DFT results

According to HSE06, 4H-stannic sulfide [P63mc, No. 186] has a calculated smallest direct band-gap energy Eg,dir of 2.39 eV. As measured, SnS2 (CdI2 type (C6), P-3m1) has a smallest direct gap of 2.88 eV (direct transition, optical absorption). At the HSE06 level, Ra2LaBiO6 [I4/m] shows a calculated smallest direct band-gap energy Eg,dir of 3.74 eV. According to r2SCAN+rVV10, monoclinic BiMnO2F2 [C2/c, No. 15] has a calculated smallest direct band-gap energy Eg,dir of 1.34 eV. At the HSE06+D3 level, SO3I2Cl [C2/m] shows a calculated smallest direct band-gap energy Eg,dir of 1.22 eV, a density of 3.91 g/cm³ and an energy above the convex hull of competing phases of 49 meV atom⁻¹. According to HSE06, Ba5Te3I4 [C2/m] has a calculated smallest direct band-gap energy Eg,dir of 3.13 eV. At the HSE06 level, orthorhombic Rb3Ca2MgBi3 [Cmme, No. 67] shows a calculated smallest direct band-gap energy Eg,dir of 1.38 eV. According to HSE06, orthorhombic BaLa2S4 [Pnma, No. 62] has a calculated smallest direct band-gap energy Eg,dir of 2.76 eV, a density of 4.60 g/cm³ and an energy above the convex hull of competing phases of -17 meV atom⁻¹. Experimentally, BaLa2S4 (Th3P4 type, I-43d) has a density of 5.09 g/cm³ (X-ray density). According to r2SCAN+U, CsFeO [I4/mmm] has a calculated smallest direct band-gap energy Eg,dir of 0.95 eV. According to HSE06, Rb2KLuF6 [Fm-3m] has a calculated smallest direct band-gap energy Eg,dir of 7.96 eV. According to HSE06, orthorhombic CsBr3 (caesium tribromide) [Pnma, No. 62] has a calculated smallest direct band-gap energy Eg,dir of 3.36 eV. According to HSE06, orthorhombic CsMgAuSe2 [Cccm, No. 66] has a calculated smallest direct band-gap energy Eg,dir of 3.03 eV. At the HSEsol level, BaSrO2 [I41/amd] shows a calculated smallest direct band-gap energy Eg,dir of 3.60 eV, a density of 5.74 g/cm³ and an energy above the convex hull of competing phases of 28 meV atom⁻¹. According to HSE06, monoclinic Zn3VSiN5 [P21, No. 4] has a calculated smallest direct band-gap energy Eg,dir of 3.45 eV. According to r2SCAN+rVV10, monoclinic MnWCl7 [C2/m, No. 12] has a calculated smallest direct band-gap energy Eg,dir of 0.29 eV. According to r²SCAN, Cs2KOsO6 [P4mm] has a calculated smallest direct band-gap energy Eg,dir of 1.13 eV. According to r2SCAN+rVV10, monoclinic K2CoO3 [C2/m, No. 12] has a calculated smallest direct band-gap energy Eg,dir of 1.29 eV. At the HSE06 level, tetragonal Cs2MgSnTe4 [I-42m, No. 121] shows a calculated smallest direct band-gap energy Eg,dir of 2.20 eV. According to r2SCANh, orthorhombic BaPa2O6 [Pnma, No. 62] has a calculated smallest direct band-gap energy Eg,dir of 4.39 eV, a density of 7.44 g/cm³ and an energy above the convex hull of competing phases of 37 meV atom⁻¹. At the HSE06 level, LiNbO2 [P63/mmc] shows a calculated smallest direct band-gap energy Eg,dir of 2.44 eV, a density of 5.81 g/cm³ and an energy above the convex hull of competing phases of -118 meV atom⁻¹. According to r2SCAN+rVV10, monoclinic EuS2O3 [C2/m, No. 12] has a calculated smallest direct band-gap energy Eg,dir of 0.86 eV. At the r2SCAN+U level, CsFeO2 [Fd-3m] shows a calculated smallest direct band-gap energy Eg,dir of 3.97 eV. At the PBE level, TlBiS2 [Fd-3m] shows a calculated smallest direct band-gap energy Eg,dir of 0.25 eV. As measured, TlBiS2 (R-3m) has a band gap of 0.4 eV. According to HSE06, rhombohedral CaBe2(BO3)2 [R-3, No. 148] has a calculated smallest direct band-gap energy Eg,dir of 7.06 eV. At the HSE06 level, cubic Cs2KTlF6 [Fm-3m, No. 225] shows a calculated smallest direct band-gap energy Eg,dir of 6.06 eV, a density of 4.87 g/cm³ and an energy above the convex hull of competing phases of -20 meV atom⁻¹. According to r2SCANh, orthorhombic silver aluminium oxide has a calculated smallest direct band-gap energy Eg,dir of 2.35 eV, a density of 5.47 g/cm³ and an energy above the convex hull of competing phases of 66 meV atom⁻¹. According to HSE06, ThO2 [Fm-3m] has a calculated smallest direct band-gap energy Eg,dir of 6.23 eV, a density of 10.09 g/cm³ and an energy above the convex hull of competing phases of -356 meV atom⁻¹. When it is measured, the optical gap is 6.0 eV (approximate value) and the density is 10 g/cm³ (face-centred cubic). According to r2SCANh, orthorhombic AgBi3O4Br2 [Amm2, No. 38] has a calculated smallest direct band-gap energy Eg,dir of 3.04 eV, a density of 8.19 g/cm³ and an energy above the convex hull of competing phases of 11 meV atom⁻¹. At the r²SCAN level, tetragonal NaAlS2 [P41212, No. 92] shows a calculated smallest direct band-gap energy Eg,dir of 4.11 eV. At the PBE level, rhombohedral LiVF3 [R-3c, No. 167] shows a calculated smallest direct band-gap energy Eg,dir of 1.05 eV. At the HSE06 level, monoclinic CsAu2F7 [C2/c, No. 15] shows a calculated smallest direct band-gap energy Eg,dir of 4.06 eV. At the r²SCAN level, orthorhombic Sc2S3 (discandium trisulfide) [Fddd, No. 70] shows a calculated smallest direct band-gap energy Eg,dir of 1.41 eV. Measurements on it find a band gap of 2.8 eV. At the HSE06 level, CsPaSe3 [Pm-3m] shows a calculated smallest direct band-gap energy Eg,dir of 1.58 eV.